Q: What does r2SCAN+U give for CoP2O7 in P2_1?
A: The elastic constant (C46) is -25.2 GPa.